crystal & symmetry & system & theory & remark & result \\
\hline
monoclinic hafnia & - & B in an interstitial position, N↑ − N↓ equivalent to 1 μB at q = +2 and 0 μB at q = +1, higher-lying local minimum at q = +1 & r2SCAN & one charge is never the lowest (negative U); the host also self-traps holes; such energies were too low in their lab check & vertical emission energy for radiative hole capture at charge state +1 1.47 eV; vertical hole photoionization energy of the defect in charge state +2 4.23 eV \\
SiH(NMe2)3 adsorbed on dried amorphous SiO2, with strained, exposed Si and 1.4 free OH per nm² & - & coverage 0.69 per nm², reacted: split into SiC4H13N2 (on O) and C2H6N (on Si), 1 Si-N bond opened & rev-vdW-DF2//r2SCAN+rVV10 & the same calculation in r2SCAN+rVV10 missed its lab check; one small patch, and a learned potential made the glass; the surface is metastable, as it has a lower form; other products may be lower & energy of reactive adsorption from the gas phase, negative for exothermic adsorption -3.35 eV \\
wurtzite GaN & P63mc & F on N's site, net spin 0 μB at charge +2 and 1 μB at charge +1 & r2SCAN + one-dimensional multiphonon theory with HSE06 coupling & one charge is never the lowest (negative U); one vibration describes it poorly; such values missed their lab check badly, and real capture can be far faster & direct nonradiative multiphonon hole capture cross section at T = 300 K, initial charge state +1 1.8e-21 cm² \\
gaseous EtCpH & - & name: 1-ethylcyclopentadiene & CCSD(T)//ωB97X-D3(BJ) & - & VIE 8.29 eV; adiabatic ionization potential 8.05 eV \\
zincblende silicon carbide & - & Sr replacing Si, 1 × 10^20 defects per cm^3, each with charge +2 and 2 unpaired electrons, no phonon scattering by free carriers & r2SCAN + T-matrix and Boltzmann transport & this method missed its lab check on dopants that give free carriers; leaves out scattering by the defect's spin or reorientation; may not be converged in the phonon mesh & LTC at 300 K with the defect modelled solely by its mass difference ΔM 242 W m-1 K-1 \\
amorphous In-Ga-Zn-O (In:Ga:Zn = 1:2:1) & - & O atom (bonded to 2 Ga and 1 Zn at 1.81 to 1.98 Å), quenched, defect-free, sample ID 4 & HSE06 on r2SCAN geometries & such values missed their lab check; a learned potential made the glass & NQCC C_Q for ¹⁷O 5.38 MHz \\
amorphous Si$_3$N$_4$ with surface densities of 4.3 NH$_2$ and 4.3 NH per nm² & - & reaction CoCp(CO)2 → CoC7H5O2* (in which the surface's Si-N bond parts; CoCp(CO)2 = dicarbonyl(cyclopentadienyl)cobalt), in-plane cell area 1.16 nm² & rev-vdW-DF2//r2SCAN+rVV10 & r2SCAN+rVV10 missed its lab check on barriers; its edge-sharing tetrahedra may be unusually reactive; one patch of a glass that a learned potential made; the slab has a lower form & E$_{TS}$ − E$_{IS}$, with the adsorbed state as initial state (IS) 1.41 eV; TS energy relative to separated reactants 0.77 eV \\
amorphous In-Ga-Zn-O (In:Ga:Zn = 2:3:1) & - & O atom (bonded to 2 In, 1 Ga and 1 Zn; to 1 In, 1 Ga and 1 Zn without the defect; 3.42 Å from the defect) at an O vacancy holding one H (charge -1; as H on metal; the missing O was bonded to 1 In, 2 Ga and 1 Zn; nearest metals Zn at 1.5 Å, Ga at 1.8 Å, Ga at 2.1 Å, Zn at 2.6 Å and In at 3.6 Å) & HSE06 on r2SCAN geometries & such values missed their lab check; a learned potential made the glass; metals trap two of the electrons, and in HSE06 such forms are almost never as stable as charge +1 & NQCC C_Q for ¹⁷O 3.67 MHz \\
C$_2$H$_2$ adsorbate on a hydroxylated α-Al$_2$O$_3$(0001) surface with a bridging OH coverage of 15.3 per nm² & - & coverage 0.73 × 10¹⁴ cm⁻², molecular state & HSE06-D3//r2SCAN+rVV10 & not checked against measurements & electronic adsorption energy ΔE$_{ads}$, exothermic negative -0.38 eV \\
near-interface N dangling bond back-bonded to three Ga atoms in Al$_2$SiO$_5$/GaN(0001) & - & 1.0 Å into the GaN from interface 2, the N face, (000-1), of GaN against Al2SiO5, total charge 0, reaction: N• + H2 → N-H + H & r2SCAN+rVV10 + transition-state theory with a kT/h prefactor & one path at one site in one model; not checked against measurements & log10 of the ZPE-corrected forward rate constant in s⁻¹ at 125 °C 10.9; log10 of the ZPE-corrected forward rate constant in s⁻¹ at 400 °C 12.0; decadic logarithm of the ZPVE-corrected rate constant of the reverse reaction in s⁻¹ at 125 °C 6.2; decadic logarithm of the ZPVE-corrected rate constant of the reverse reaction in s⁻¹ at 400 °C 9.2 \\
Mo$_2$C (dimolybdenum carbide) & Pbcn, orthorhombic & Cu replacing C & r2SCAN & not checked against measurements & solution energy of Cu relative to bulk Cu and diamond 4.53 eV \\
clean Si(001)-2×1 & - & reaction GeH2(g) → GeH2* (addition to dangling bonds; the Ge atom bridges the two sites) at the two atoms of one dimer (bare Si and bare Si), 2.36 nm² cell & r2SCAN+rVV10 & - & zero-point energy correction to the reaction energy from the separated reactants to the product 0.15 eV \\
electron-impact cracking of SiCl$_2$(NH$_3$) gas to SiCl$_2$⁺ + NH$_3$ + 2e⁻ & - & - & B2GP-PLYP-D3(BJ)//ωB97X-D3(BJ) & not checked against measurements & thermochemical reaction threshold ΔE(0 K) 10.36 eV \\
bare a-InGaZnO$_4$ surface & - & Mo atom (bonded to 6 C) of intact adsorbed Mo(CO)6, at a coverage of 0.86/nm² & PBEsol ΔSCF on r2SCAN+rVV10 geometries & its lab check passed, but had no case like this; one small patch, and a learned potential made the glass; its calibration, in a metal, may not carry over; less sure for a transition metal in a compound & molybdenum 3d5/2 ionisation energy referred to the adsorbate-free surface's vacuum level after calibration against a single measured line 234.51 eV \\
Ti_Ni in NiSi$_2$(111) (Si-terminated, site depth 3.8 Å) & - & - & RPBE on rescaled rev-vdW-DF2 geometries & the same calculation in rev-vdW-DF2 missed its lab check on pure metals; a whole plane shifted sideways, so it may depend on the slab's size & energy to replace one nickel atom with titanium, using solid titanium and ferromagnetic solid nickel as reservoirs 1.79 eV \\
gaseous RhCp(CO)(SMe2) & - & name: carbonyl(cyclopentadienyl)(dimethyl sulfide)rhodium & ωB97M-V//ωB97X-D3(BJ) & - & contribution of rhodium 4d atomic orbitals to the molecular orbital holding the excess electron in the relaxed anion 47 %; contribution of carbon 2p atomic orbitals to the molecular orbital holding the excess electron in the relaxed anion 21 %; contribution of sulfur 3p atomic orbitals to the molecular orbital holding the excess electron in the relaxed anion 10 %; contribution of rhodium 5s atomic orbitals to the molecular orbital holding the excess electron in the relaxed anion 9 %; contribution of carbon 2s atomic orbitals to the molecular orbital holding the excess electron in the relaxed anion 5 %; r.m.s. radius of the attached electron's orbital in the geometry-optimised anion 2.1 Å \\
the gas-phase dissociative ionization e⁻ + ReH → Re⁺ + H + 2 e⁻ & - & - & B2GP-PLYP-D3(BJ)//ωB97X-D3(BJ) & not checked against measurements & thermochemical reaction threshold ΔE(0 K) 9.87 eV \\
O vacancy near the amorphous Al$_2$O$_3$/amorphous InGaZn$_4$O$_7$ interface & - & 5.2 Å into the amorphous Al2O3 from interface 1, total charge 0, reaction: the O vacancy + H2 → 2 H on its cations & r2SCAN & one path at one site in one model; may include a change elsewhere in the stack; not checked against measurements & relative energy of the final state (zero: separated neutral site and H$_2$ gas molecule) -1.00 eV \\
single Ni-for-W substitution in the uppermost atomic plane of W(100) & - & - & RPBE on rescaled rev-vdW-DF2 geometries & the same calculation in rev-vdW-DF2 missed its lab check on pure metals & E$_f$(Ni_W) referenced to solid W and FM bulk Ni -0.75 eV; solute segregation energy (zero at the corresponding site 4.6 Å deep, negative where this site is more stable) -1.88 eV \\
gas-phase reaction Ru(C2H5)Cp(CO) + Si(OH)(OSiH3)3 → RuH(OSi(OSiH3)3)(C2H5)Cp(CO) & - & second reactant: a molecular model of a lone silanol; surface modeled: silica & PBE0-D3(BJ)//ωB97X-D3(BJ) & not checked against measurements; a species has a lower, rearranged form & reaction enthalpy ΔH$_r$ (298 K) 22.8 kJ mol⁻¹ \\
otherwise clean Ge(001)-2×1 with an in-plane strain of −3.0% & - & reaction Cl* + H* → HCl(g) (recombinative desorption) at the two atoms of one dimer (Ge-Cl and Ge-H), in-plane supercell area 2.41 nm² & rev-vdW-DF2//r2SCAN+rVV10 & r2SCAN+rVV10 missed its lab check on barriers & barrier height 1.40 eV; reverse barrier height with respect to the products in their adsorbed state 0.10 eV; maximum uphill energy along the full pathway through desorption, from any state to any later one 1.55 eV \\
Mo & Im-3m & jump of one solute Ga atom into a neighboring Mo vacancy, 2.73 Å jump with fractional vector 0.5, 0.5, 0.5 & r2SCAN & not checked against measurements & migration energy E$_m$ 0.44 eV \\
Ni12P5 & I4/m & r2SCAN structure & r2SCAN + Boltzmann transport with a constant relaxation time & this method missed its lab check on Hall coefficients for a constant mean free path & ordinary R$_H$ (B ∥ a, B → 0, 295 K) 4.42 ×10⁻¹⁰ m³/C; normal Hall coefficient at 295 K in a weak magnetic field parallel to c (negative for n-type conduction) -0.042 ×10⁻¹⁰ m³/C; ordinary ⟨R$_H$⟩ (295 K, B → 0, orientation average) 2.94 ×10⁻¹⁰ m³/C \\
gas-phase NH$_2$⁺ formation via e⁻ + AlCl(NH$_2$) → AlCl + NH$_2$⁺ + 2e⁻ & - & - & B2GP-PLYP-D3(BJ)//ωB97X-D3(BJ) & not checked against measurements & thermochemical reaction threshold ΔE(0 K) 13.57 eV \\